First-principles data

dissociation of adsorbed CHNH into adsorbed CNH and H on Ru(0001) | harmonic transition-state theory on RPBE//rev-vdW-DF2 | decadic logarithm of the forward rate coefficient in s⁻¹ at 200 °C 7.4 | decadic logarithm of the forward rate coefficient in s⁻¹ at 300 °C 8.5 | decadic logarithm of the forward rate coefficient in s⁻¹ at 400 °C 9.2 | log10 of the reverse rate constant in s⁻¹ at 300 °C, per site at unit coverages 7.0
decomposition of the HF adsorbate to F and H adatoms on molybdenum (111) | harmonic transition-state theory on RPBE//rev-vdW-DF2 | decadic logarithm of the forward rate coefficient in s⁻¹ at 200 °C 12.5 | decadic logarithm of the forward rate coefficient in s⁻¹ at 300 °C 12.5 | decadic logarithm of the forward rate coefficient in s⁻¹ at 400 °C 12.6 | log10 of the reverse rate constant in s⁻¹ at 300 °C, per site at unit coverages -1.2 | log10 of the reactive sticking probability at 300 °C -0.2
Langmuir–Hinshelwood step H₂O* + Cl* → HCl* + OH* on the (111) surface of Rh precovered with 6.0 Cl per nm², lateral cell area: 1.01 nm² | harmonic transition-state theory on r²SCAN+rVV10//rev-vdW-DF2 (remark: the same calculation in rev-vdW-DF2 missed its lab check on clean surfaces' barriers; the barrier may be too high, as the path starts above the reactants' lowest state; the slab's lower magnetic state isn't used) | lg(kf/s⁻¹) at 200 °C, site-normalised, unit coverages -3.1 | lg(kf/s⁻¹) at 300 °C, site-normalised, unit coverages -0.2 | lg(kf/s⁻¹) at 400 °C, site-normalised, unit coverages 1.8 | log10 of the reverse rate constant in s⁻¹ at 300 °C, per site at unit coverages 11.0